{"compound": "Mo2GaC MAX phase", "space_group": "P63/mmc", "method": "LDA (VWN)", "near-Fermi-level density of states (DOS, window half-width ≈ 0.2 eV) [states/eV per atom]": 0.578}